{"compound": "Ru(0001), with a quarter layer of O in hcp hollows (2×2)", "system": "surface Ru atom (bonded to 9 Ru, and to N of the adsorbate; 1.2 Å below the adsorbate-free surface's top heavy atom) beside intact adsorbed N2H4, coverage 0.99 per nm²", "method": "PBEsol ΔSCF on r²SCAN+rVV10 geometries", "core-level Ru 3d5/2 binding energy (from the Fermi level, calibrated to one measured line) [eV]": 279.74, "core-level Ru 3d5/2 binding-energy shift (relative to the substrate's own line) [eV]": -0.25}